{"compound": "orthorhombic Ti5P3", "space_group": "Pnma", "method": "DFT (PBEsol)", "ħω_p [eV]": 1.8, "⟨v_F²⟩^(1/2) [×10⁶ m/s]": 0.17, "logarithmic moment ωln of the Eliashberg function [meV]": 21, "ħω̄_2 [meV]": 26, "λ⟨ω²⟩ [meV²]": 370, "median phonon energy weighted by α²F(ω)/ω [meV]": 21}
{"compound": "orthorhombic ordered NiGe0.5Si0.5", "space_group": "Pmn21", "method": "DFT (r2SCAN)", "plasma frequency along the a axis [eV]": 5.5, "plasma energy ħω_p in the b direction [eV]": 5.5, "c-axis plasma frequency [eV]": 4.8}
{"compound": "orthorhombic YPdZn", "space_group": "Pnma", "method": "DFT (r2SCAN)", "ħω_p [eV]": 4.1, "⟨v_F²⟩^(1/2) [×10⁶ m/s]": 0.51, "N_↑(EF) + N_↓(EF) [per eV per atom]": 0.47, "λep": 0.38, "transport electron-phonon coupling constant": 0.39, "energy below which phonons contribute 50% of the transport coupling constant λtr [meV]": 12}
{"compound": "hexagonal Ti3Mo3Ge2Si", "space_group": "P-62m", "method": "DFT (r2SCAN)", "plasma frequency along the a axis [eV]": 2.4, "c-axis plasma frequency [eV]": 4.1}
{"compound": "Heusler MgNi2In", "method": "DFT (r2SCAN)", "ħω_p [eV]": 6.6, "⟨v_F²⟩^(1/2) [×10⁶ m/s]": 0.66, "logarithmic moment ωln of the Eliashberg function [meV]": 13, "ħω̄_2 [meV]": 16, "λ⟨ω²⟩ [meV²]": 66, "median phonon energy weighted by α²F(ω)/ω [meV]": 14}
{"compound": "cubic CuZr2S4", "space_group": "Fd-3m", "method": "DFT (r2SCAN)", "ħω_p [eV]": 3.2, "⟨v_F²⟩^(1/2) [×10⁶ m/s]": 0.45, "N_↑(EF) + N_↓(EF) [per eV per atom]": 0.39, "λep": 0.49, "transport electron-phonon coupling constant": 0.58, "energy below which phonons contribute 50% of the transport coupling constant λtr [meV]": 16}
{"compound": "orthorhombic HfZr2N", "space_group": "Cmc21", "method": "DFT (r2SCAN)", "plasma frequency along the a axis [eV]": 3.2, "plasma energy ħω_p in the b direction [eV]": 1.6, "c-axis plasma frequency [eV]": 2.5}
{"compound": "Rh2B", "space_group": "Pnma", "method": "DFT (r2SCAN)", "ħω_p [eV]": 3.3, "⟨v_F²⟩^(1/2) [×10⁶ m/s]": 0.26, "N_↑(EF) + N_↓(EF) [per eV per atom]": 0.70, "λep": 0.56, "transport electron-phonon coupling constant": 0.57, "energy below which phonons contribute 50% of the transport coupling constant λtr [meV]": 16}
{"compound": "orthorhombic ZrZnGaAl", "space_group": "Pmmm", "method": "DFT (r2SCAN)", "ħω_p [eV]": 5.7, "⟨v_F²⟩^(1/2) [×10⁶ m/s]": 0.98, "N_↑(EF) + N_↓(EF) [per eV per atom]": 0.22, "λep": 0.19, "transport electron-phonon coupling constant": 0.22, "energy below which phonons contribute 50% of the transport coupling constant λtr [meV]": 21}
{"compound": "Er4Ni2InGe4", "space_group": "C2/m", "method": "DFT (r2SCAN)", "ħω_p [eV]": 2.6, "⟨v_F²⟩^(1/2) [×10⁶ m/s]": 0.42, "logarithmic moment ωln of the Eliashberg function [meV]": 13, "ħω̄_2 [meV]": 16, "λ⟨ω²⟩ [meV²]": 66, "median phonon energy weighted by α²F(ω)/ω [meV]": 13}
{"compound": "ScGa2", "space_group": "Imma", "method": "DFT (r2SCAN)", "plasma frequency along the a axis [eV]": 4.0, "plasma energy ħω_p in the b direction [eV]": 4.9, "c-axis plasma frequency [eV]": 4.1}
{"compound": "hexagonal ThPtGa", "space_group": "P-62m", "method": "PBEsol + spin-orbit coupling", "plasma frequency along the a axis [eV]": 2.3, "c-axis plasma frequency [eV]": 3.3}
{"compound": "orthorhombic Ru2Si", "space_group": "Pnma", "method": "DFT (r2SCAN)", "plasma frequency along the a axis [eV]": 2.9, "plasma energy ħω_p in the b direction [eV]": 4.5, "c-axis plasma frequency [eV]": 3.4}
{"compound": "In2Ti5N3", "space_group": "R-3m", "method": "DFT (r2SCAN)", "plasma frequency along the a axis [eV]": 3.0, "c-axis plasma frequency [eV]": 2.5}
{"compound": "hexagonal LaPd2Ga3", "space_group": "P6/mmm", "method": "DFT (r2SCAN)", "ħω_p [eV]": 5.7, "⟨v_F²⟩^(1/2) [×10⁶ m/s]": 0.78, "N_↑(EF) + N_↓(EF) [per eV per atom]": 0.37, "λep": 0.53, "transport electron-phonon coupling constant": 0.54, "energy below which phonons contribute 50% of the transport coupling constant λtr [meV]": 11}
{"compound": "Ni2HfSb", "space_group": "P63/mmc", "method": "PBEsol + spin-orbit coupling", "plasma frequency along the a axis [eV]": 3.7, "c-axis plasma frequency [eV]": 1.8}